Computed values

compound, case, method, remark, O K-edge absorption onset shift relative to the same atom without the defect [eV], E_centroid(with defect) − E_centroid(without defect) for the same atom's O K-edge absorption [eV]
InGaZnO₄ (amorphous), "O atom (of a hydroxyl; neighbours Zn at 2.05 Å (which has 4 O), Zn at 2.09 Å (5 O), In at 2.28 Å (6 O); H at 0.971 Å; 0.97 Å from the defect) at interstitial H (charge +1; as a hydroxyl; nearest metals Zn at 2.3 Å, Zn at 2.3 Å, Zn at 2.5 Å, In at 2.6 Å and Ga at 2.9 Å)", r2SCAN with a full core hole, such values missed their lab check; a learned potential made the glass, 2.16, 0.88